Simulation summary

α-TiO | DFT-r2SCAN | formation energy: -2.75 eV per atom [measured: formation enthalpy -519.61 kJ/mol, or -2.6927 eV/atom (s-A (low-temperature), 298 K)]